DFT results

crystal & space group & system & method & remark & result \\
\hline
Au1 Ge2 Zr1 & C2/m, monoclinic & Ga substitutional on Au, site fraction 1/8 & r²SCAN & - & energy of substitution -0.63 eV \\
Pt3 Se10 Zr2 & C2/m, monoclinic & ultrathin sheet, 2 layers thick & HSEsol+SOC & - & computed smallest valence-to-conduction band gap at the same k-point 1.094 eV \\
S4 Sb4 Se4 Si1 & Imm2, orthorhombic & - & MS2 & - & 50th-percentile optical transition energy 3.550 eV; Sb$_4$SiSe$_8$–Sb$_4$SiS$_8$ mixing energy (F-43m endmembers as reference) 4.077 meV atom⁻¹ \\
Al1 Au1 Cu1 In1 Te4 & I-4, tetragonal & - & r²SCAN & - & harmonic mean of the directional hole effective masses 0.125 mₑ; G$_H$ 20.82 GPa; VRH-averaged elastic modulus E 55.16 GPa; Cu$_2$InAlTe$_4$–Au$_2$InAlTe$_4$ mixing energy (I-42m endmembers as reference) -2.323 meV atom⁻¹; Voigt-Reuss-Hill Poisson ratio ν$_{VRH}$ 0.325; longitudinal wave velocity of the polycrystalline aggregate 3.572 km s⁻¹ \\
Ga1 In1 Te3 & Cmc2$_1$, orthorhombic & - & r²SCAN & - & 50th-percentile optical transition energy 3.585 eV \\
ordered Hf$_{0.5}$Ti$_{0.5}$Se$_{1.25}$Te$_{0.75}$ & Pm, monoclinic & ultrathin sheet, 2 layers thick & HSE06+D3(BJ) & - & near-Fermi-level density of states (DOS, window half-width ≈ 0.2 eV) 0.153 states/eV per atom \\
ordered Sr$_2$Si$_{0.5}$Ge$_{0.5}$O$_4$ & Cmmm, orthorhombic & - & HSE06 & - & effective mass of electrons 0.41 mₑ \\
O1 Ti1 & P-62m, hexagonal & Ce substitutional on Ti (6-fold site), Ce doping level: 11.1% & HISS & doubtful: the average over energy may be far from the value at the Fermi level itself, and can even change the other way & near-Fermi-level density of states (DOS, window half-width ≈ 0.4 eV) 0.061 states/eV per atom \\
(110) Mo1 Ta2 surface & I4/mmm, tetragonal & 4.5 Å thick layer & HSE06 & - & electron work function 4.62 eV \\
(11-20) Hg1 S2 Sn1 surface & P-3m1, trigonal & 7.3 Å thick layer & PBEsol & - & electron affinity 4.32 eV \\
La2PdSi3 & Fmmm & - & rev-vdW-DF2 & - & near-Fermi-level density of states (DOS, window half-width ≈ 0.4 eV) 0.449 states/eV per atom \\
C1 N5 Ta5 V1 & P3m1, trigonal & neutral vacant C site, simulation box of 48 atoms & r²SCAN & - & average outward relaxation of the first-neighbor shell around the defect 0.034 Å; greatest distance moved by any host atom 0.036 Å \\